First-principles data

At the r2SCAN+rVV10 level, Y5SnSe4 (I4/m) shows a magnetic moment per atom of 0.00 μB/atom.